Calculated properties

ordered K$_{0.5}$Rb$_{0.5}$H (P4/mmm); vdW-DF-C09 (remark: doubtful); effective mass of electrons 0.41 m₀
CaS$_2$ (I4/mmm); DFT-PBE (remark: without LO-TO splitting); maximum zone-center phonon frequency (no LO-TO splitting) 463 1/cm
Al$_3$NP$_2$ (P3m1), (0001) in-plane biaxial strain of +3%; DFT-PBE (remark: without LO-TO splitting); maximum zone-center phonon frequency (no LO-TO splitting) 656 1/cm
PbSiP$_2$ (R3m), at p = 4 GPa; PET-OMAD-S+D3(BJ) (machine-learned potential) (remark: without LO-TO splitting); maximum zone-center phonon frequency (no LO-TO splitting) 536 1/cm
RuIr (P4/mmm); DFT-PBE; lowest q = 0 optical phonon frequency ν$_{opt}$ (minus sign if imaginary) 141.8 1/cm
LaY$_4$N$_5$ (R$\bar{3}$m), (0001) in-plane biaxial strain of -1%; DFT (r2SCAN); E$_{strained}$ − E$_{unstrained}$ 3.383 meV atom⁻¹; mean biaxial stress (tension positive) -3.567 GPa
Cu$_2$ScGaO$_4$ (P$\bar{3}$m1); SevenNet-0 (machine-learned potential); enthalpy of formation -1.86 eV atom⁻¹
fluorite-type CoSi$_2$; DFT-PBEsol; mean density of states in a window of roughly ±0.2 eV centred on E$_F$ 0.342 states/eV per atom; mean Fermi speed 7.488 10⁵ m/s; ΔE relative to Cmce -22.31 meV atom⁻¹
MgZn$_2$O$_3$ (Imm2), at p = 5 GPa; DFT-PBE (remark: doubtful); reciprocal of the direction-averaged inverse hole effective mass 0.688 m₀
InSb, sheet; DFT (r2SCAN); WF 4.63 eV
ordered Hf$_{0.75}$Zr$_{0.25}$Se$_2$ (C2/m); HSE06@PBE (remark: doubtful: the step to a band edge, which was taken from another method's bands, may not hold here); computed bandgap 0.94 eV
B2 CoAl (Pm-3m); DFT-PBEsol; cell volume per atom 11.3 Å³ per atom
RuCo$_2$Ni$_2$Si$_{10}$ (I4mm), (001) in-plane biaxial strain of -0.75%; DFT-PBEsol; strain along the (001) plane normal 0.981 %
HfZr$_2$N$_3$ (C2/m), strained +2.25% in shear between [100] and [010]; DFT-PBEsol; mean density of states in a window of roughly ±0.4 eV centred on E$_F$ 0.314 states/eV per atom; E$_{strained}$ − E$_{unstrained}$ 3.150 meV atom⁻¹; τ 3.747 GPa
ordered Hf$_{0.5}$Ti$_{0.5}$O$_2$ (Pc); DFT (r2SCAN); reciprocal of the direction-averaged inverse hole effective mass 1.246 m₀
ordered W$_{0.5}$Mo$_{0.5}$S$_2$, 2D sheet; AM05; ionization potential (IP) 5.75 eV
ordered Ge$_{0.5}$Si$_{0.5}$O$_2$ (C2), (001) in-plane biaxial strain of -2%; rigid-ion Morse (force field); E$_{strained}$ − E$_{unstrained}$ 4.160 meV atom⁻¹; mean biaxial stress (tension positive) -1.585 GPa
Fe$_3$Co$_2$Ni$_2$ (Cm); DFT-PBE; DOS at the Fermi level 1.055 states/eV per atom; spin polarisation near the Fermi level -68.04 %; largest local magnetic moment (spin contribution) 2.585 μB
ordered In$_{0.75}$Ga$_{0.25}$Bi (Pmm2), (100) in-plane biaxial strain of +2.4%; DFT-PBEsol; mean density of states in a window of roughly ±0.2 eV centred on E$_F$ 0.284 states/eV per atom; E$_{strained}$ − E$_{unstrained}$ 3.264 meV atom⁻¹; mean biaxial stress (tension positive) 0.818 GPa
CoAg$_3$ (P$\bar{6}$m2), (0001) in-plane biaxial strain of -1%; MACE-MPA-0 (machine-learned potential); cell volume per atom 16.2 Å³ per atom
K$_3$Au$_3$Sb$_2$ (R$\bar{3}$m), -1.5% uniaxial strain parallel to [0001]; PW91; computed bandgap 1.10 eV
Cd$_3$Mg$_3$S$_5$Te (P3m1); PET-OMat-S (machine-learned potential); lowest q = 0 optical phonon frequency ν$_{opt}$ (minus sign if imaginary) 22.57 1/cm
In$_2$GaAlO$_6$ (R3); PBE0@PBE; computed smallest direct gap 4.353 eV
CdZnSeTe (P3m1), -4.5% uniaxial strain parallel to [1$\bar{1}$00]; Stillinger-Weber (force field); E$_{strained}$ − E$_{unstrained}$ 12.62 meV atom⁻¹; uniaxial stress (tension positive) -3.272 GPa